DFT results

- AuRhLa4 (P4/mcc, no. 124): r2SCAN density of states at the Fermi energy 0.91 per eV per atom, unrenormalized Sommerfeld coefficient γ0 12.78 mJ/(mol K²)
- Sr13Ba2 (P-1, no. 2): r2SCAN density of states at the Fermi energy 0.23 per eV per atom, unrenormalized Sommerfeld coefficient γ0 8.1 mJ/(mol K²)
- CuLa3O (Cmcm, no. 63): r2SCAN density of states at the Fermi energy 0.64 per eV per atom, unrenormalized Sommerfeld coefficient γ0 7.50 mJ/(mol K²)
- Al2Ga2Eu (I4/mmm, no. 139): PBEsol majority-spin density of states at the Fermi level 0.20 per eV per atom, λ (majority spin) 0.18, λtr (majority spin) 0.19
- Ba4Sr2Ca5 (C2/m): r2SCAN density of states at the Fermi energy 0.36 per eV per atom, unrenormalized Sommerfeld coefficient γ0 9.2 mJ/(mol K²)
- FeMg3La4 (P4/mmm, no. 123): r2SCAN density of states at the Fermi energy 0.82 per eV per atom, unrenormalized Sommerfeld coefficient γ0 15.44 mJ/(mol K²)
- CoInUS3 (Cmcm): r2SCAN density of states at the Fermi energy 0.27 per eV per atom, unrenormalized Sommerfeld coefficient γ0 3.78 mJ/(mol K²)
- ScLaC (Pmmn, no. 59): r2SCAN+rVV10 density of states at the Fermi energy 0.71 per eV per atom, unrenormalized Sommerfeld coefficient γ0 5.04 mJ/(mol K²)